[PBEsol ΔSCF on r2SCAN+rVV10 geometries] Cu(111) (clean surface), Br atom (bonded to 3 Cu of the surface; one of 2 alike) of reacted GaBr3 (split into BrGa (on Cu) and 2 × Br (on Cu)), surface coverage 1.14 nm⁻² (remark: its lab check passed, but had no case like this; other products may be lower): core-level Br 3d5/2 binding energy (from the Fermi level, calibrated to one measured line) = 68.75 eV
[PBEsol ΔSCF on r2SCAN+rVV10 geometries] clean m-ZrO2(-111), Br atom (bonded to H, and to Zr of the surface) of intact adsorbed HBr, surface coverage 0.75 nm⁻² (remark: its lab check passed, but had no case like this; at best metastable, as a reacted form is lower): core-level Br 3d5/2 binding energy (from the vacuum level of the adsorbate-free surface, calibrated to one measured line) = 76.67 eV